Calculated properties

Formula & Theory & Electrons' ionisation threshold [eV] \\
\hline
0.7 µm of Al3InP4, doped to 3e16 cm⁻³ & golden-rule ionisation rates on PBE orbitals with energies matched to HSE06 & 3.80 \\
0.5 µm of AlIn3As3P, doped to 1e15 cm⁻³ & golden-rule ionisation rates on PBE orbitals with energies matched to HSE06 & 3.35 \\